{"compound": "MnNi12Sb3", "space_group": "P4/mmm, No. 123", "method": "r²SCAN with spin–orbit coupling", "magnetic anisotropy constant [MJ/m³]": 0.19, "magnetic anisotropy energy [meV per magnetic atom]": 0.12, "magnetic anisotropy field [T]": 1.2, "magnetic hardness parameter": 1.25, "bound on the energy product [kJ/m³]": 30}
{"compound": "Pm-3m Cu3Au(100) on Pbca ZnAs(100)", "method": "r²SCAN+rVV10 with HSE06 band edges", "remark": "this method failed a lab check: a barrier's change between two metals on one substrate", "electron barrier [eV]": 0.74, "hole barrier [eV]": 0.17}
{"compound": "MgMn2I6", "space_group": "C2/m, No. 12", "method": "r²SCAN with spin–orbit coupling", "orbital moments (spins along [3 0 −1], Mn) [μB]": 0.026, "orbital moments (spins along b, Mn) [μB]": 0.026}
{"compound": "Rb3TlTe4", "space_group": "Immm", "method": "r²SCAN+rVV10 shifted to the HSE06 gap", "onset of direct absorption at 10 per μm [eV]": 2.07, "direct absorption at 589 nm [per μm]": 15}
{"compound": "ZnSnSb2(100) [I-42d]/CuInTe2(001) [I-42d] heterojunction, fit 2", "method": "r²SCAN+rVV10", "remark": "not checked against measurements", "valence offset (film less substrate) [eV]": -0.11, "conduction offset (film less substrate) [eV]": -0.34}
{"compound": "LiAuS", "space_group": "Fddd", "method": "DFT-r2SCAN", "quadrupole coupling size (Au) [MHz]": 641, "highest NQR line (Au) [MHz]": 324}
{"compound": "CdS2O7", "space_group": "P21/c", "system": "at 300 K", "method": "DFT-r2SCAN", "lattice thermal conductivity (a) [W/(m K)]": 1.2, "lattice thermal conductivity (c) [W/(m K)]": 0.98}
{"compound": "LaAs2", "space_group": "P21/c, No. 14", "system": "substitutional germanium impurity at the arsenic site, Wyckoff 4e, x = 0.28, y = 0.62, z = 0.45", "method": "DFT-HSE06", "transition level above valence band (0/-1) [eV]": 0.12, "transition level below conduction band (0/-1) [eV]": 0.28}
{"compound": "ZnIn5", "space_group": "P-6m2, No. 187", "method": "DFT-r2SCAN", "energy above hull [meV/atom]": 85}
{"compound": "VRh3Ga2", "space_group": "P4/mmm, No. 123", "method": "r²SCAN with spin–orbit coupling", "orbital moments (spins along [110], V) [μB]": -0.003}
{"compound": "Ta5Co8", "space_group": "R-3m, No. 166", "method": "r²SCAN with spin–orbit coupling", "magnetic anisotropy constant [MJ/m³]": 0.61, "magnetic anisotropy energy [meV per magnetic atom]": 0.33}
{"compound": "AlP(100) [F-43m]/TaVO5(100) [Pnma] stack", "method": "r²SCAN+rVV10", "work of separation [J/m²]": 0.99}
{"compound": "KNaMoBr6", "space_group": "P-31c", "method": "r²SCAN with spin–orbit coupling", "orbital moments (spins along c, Mo) [μB]": -0.004}
{"compound": "Mg2(BO3)F", "space_group": "Pnma, No. 62", "system": "oxygen on the fluorine site, under the most favorable growth conditions for the defect", "method": "r²SCAN with HSE06 band edges", "formation energy with Fermi level in mid gap [eV]": -0.29}
{"compound": "ordered Cs0.5Li1.5NpS3", "space_group": "C2/m, No. 12", "method": "r²SCAN+rVV10 shifted to the HSE06 gap", "calculated onset above band gap [eV]": 0.11, "onset of direct absorption at 10 per μm [eV]": 3.26, "direct absorption at 589 nm [per μm]": 0.00, "efficiency of an ideal solar cell 0.5 μm thick by direct absorption [%]": 17.9}
{"compound": "BaTi4O9", "space_group": "Pmmn, No. 59", "system": "substitutional aluminum impurity at the titanium site, Wyck. 4e, frac. coords 0.25 0.54 0.69, defect's lowest-energy growth limit", "method": "r²SCAN with HSE06 band edges", "remark": "further charges may be stable", "formation energy with Fermi level at valence band top (charge +1) [eV]": 0.38, "formation energy with Fermi level at valence band top (charge 0) [eV]": 1.85}
{"compound": "CaIrIn2Ga2", "space_group": "Pmma, No. 51", "system": "193Ir Mössbauer effect", "method": "DFT-r2SCAN", "quadrupole splitting (Ir) [mm/s]": 0.48, "field gradient Vzz (Ir) [×10²¹ V/m²]": 3.08, "field gradient's asymmetry (Ir)": 0.17}
{"compound": "Hf2(CN2)N2", "space_group": "P-3m1, No. 164", "system": "nitrogen self-interstitial", "method": "r²SCAN with HSE06 band edges", "remark": "further charges may be stable", "transition level above valence band (+3/+2) [eV]": 0.79}
{"compound": "HfVTe4", "space_group": "P2/m, No. 10", "method": "r²SCAN with spin–orbit coupling", "orbital moments (spins along [1 0 0.18], Hf) [μB]": -0.010, "orbital moments (spins along [1 0 0.18], V) [μB]": -0.019, "orbital moments (spins along b, Hf) [μB]": 0.006, "orbital moments (spins along b, V) [μB]": 0.002}
{"compound": "Ra2CaPtO6", "space_group": "Fm-3m, No. 225", "method": "DFT-HSE06", "calculated band gap [eV]": 0.7}
{"compound": "BaPdPtAl", "space_group": "R3m, No. 160", "method": "DFT-r2SCAN", "field gradient Vzz (Pt) [×10²¹ V/m²]": 18.1, "field gradient's asymmetry (Pt)": 0.00}
{"compound": "ordered GaSb0.75As0.25", "space_group": "I-42m, No. 121", "system": "arsenic on the gallium site", "method": "DD-RSH-CAM", "remark": "further charges may be stable", "transition level above valence band (+2/+1) [eV]": 0.18, "transition level below conduction band (+2/+1) [eV]": 0.76, "transition level above valence band (+1/0) [eV]": 0.51, "transition level below conduction band (+1/0) [eV]": 0.43}
{"compound": "Ti2AlN/AlGaN2(0001) Schottky contact", "method": "DFT-r2SCAN", "interface energy [J/m²]": -1.62}
{"compound": "VCr4Mn5", "space_group": "P4/mmm, No. 123", "method": "DFT-r2SCAN", "remark": "may be wrong, to judge by measurements", "spin wave stiffness [meV Å²]": 6640, "exchange stiffness [pJ/m]": 61}
{"compound": "Pd3S(001) [Cmcm]/CaGeN2(100) [I-42d] stack", "method": "r²SCAN+rVV10", "remark": "this method failed a lab check: work of separation", "work of separation [J/m²]": 2.10}
{"compound": "LaCo2GaC", "space_group": "Cmcm, No. 63", "method": "r²SCAN with spin–orbit coupling", "magnetic anisotropy constant [MJ/m³]": 0.27, "magnetic anisotropy energy [meV per magnetic atom]": 0.065}
{"compound": "Li3AgNp2Se6", "space_group": "C2/m, No. 12", "method": "DFT-r2SCAN", "energy of formation [eV per atom]": -1.4}
{"compound": "Cr2Ni3Rh3", "space_group": "Pmmm", "method": "r²SCAN with spin–orbit coupling", "magnetic anisotropy constant [MJ/m³]": 0.68, "magnetic anisotropy energy [meV per magnetic atom]": 0.084, "magnetic anisotropy field [T]": 7.5, "magnetic hardness parameter": 4.04, "bound on the energy product [kJ/m³]": 10}
{"compound": "La2MgMnC", "space_group": "P4/mmm", "method": "r²SCAN with spin–orbit coupling", "magnetic anisotropy constant [MJ/m³]": 0.047, "magnetic anisotropy energy [meV per magnetic atom]": 0.035}
{"compound": "LiH2C5O4", "space_group": "P-1, No. 2", "system": "p-type transport", "method": "HSE06 with spin–orbit coupling", "remark": "The holes are so heavy that they may hop rather than move in bands, which the calculation assumes", "Seebeck coefficient at 300 K (doping 1e+18 per cm³) [μV/K]": 739, "Seebeck coefficient at 300 K (doping 1e+19 per cm³) [μV/K]": 540, "Seebeck coefficient at 300 K (doping 1e+20 per cm³) [μV/K]": 342, "Seebeck coefficient at 300 K (doping 1e+21 per cm³) [μV/K]": 142}
{"compound": "La3AuSi3", "space_group": "Imm2, No. 44", "method": "DFT-r2SCAN", "field gradient Vzz (Au) [×10²¹ V/m²]": 36.4, "field gradient's asymmetry (Au)": 0.01, "quadrupole coupling size (Au) [MHz]": 481, "highest NQR line (Au) [MHz]": 240}
{"compound": "CrRh8", "space_group": "I4/mmm, No. 139", "method": "DFT-r2SCAN", "mean spins by Hirshfeld partitioning (Cr) [μB]": 2.49}